DFT results

r²SCAN gives cubic Ti₄Cu₃O₁₂ in Im3̄, #204 a states at the Fermi level of 0.24 per eV per atom.
r²SCAN gives ScFe4Ge2 in P42/mnm a mean Bader basin volume (Sc) of 11.3 Å³, a mean Bader basin volume (Fe) of 12.6 Å³ and a mean Bader basin volume (Ge) of 18.8 Å³.
r²SCAN predicts that orthorhombic ZnBiBa₂O₅ in Cmc2₁, #36 has an electrons per atom (filled shells, Ba 5p) of 5.9, a band centre from the Fermi level (filled shells, Ba 5p) of -11.83 eV, an electrons per atom (filled shells, Bi 6s) of 1.5, a band centre from the Fermi level (filled shells, Bi 6s) of -9.49 eV, an electrons per atom (filled shells, Bi 6p) of 1.3 and a band centre from the Fermi level (filled shells, Bi 6p) of -4.72 eV.
r²SCAN predicts that monoclinic RhSrF₅ in P2₁/c, #14 has an electrons per atom (filled shells, Rh 4d) of 7.1, a band centre from the valence band top (filled shells, Rh 4d) of -1.99 eV, an electrons per atom (filled shells, F 2p) of 5.6 and a band centre from the valence band top (filled shells, F 2p) of -4.36 eV.
r2SCAN+rVV10 predicts that monoclinic InPbNaCl₄ in P2₁/m, #11 has a mean Bader basin volume (Na) of 9.7 Å³, a mean Bader basin volume (Pb) of 24.4 Å³, a mean Bader basin volume (In) of 33.9 Å³ and a mean Bader basin volume (Cl) of 33.1 Å³.
r²SCAN gives orthorhombic PaRaO₃ in Pnma, #62 a sizes of spin moments (with spin-orbit coupling, Pa) of 0.72 μB.
r²SCAN predicts that Sr2PtCu3 in Pmm2 has a states at the Fermi level of 0.35 per eV per atom.
r²SCAN predicts that YSc3P4 in Cmmm has a formation energy of -1.7 eV per atom.